{"compound": "PtSeTe", "space_group": "No. 156", "method": "PET-OMAD-S (machine-learned potential)", "volume per atom [Å3/atom]": 22.0}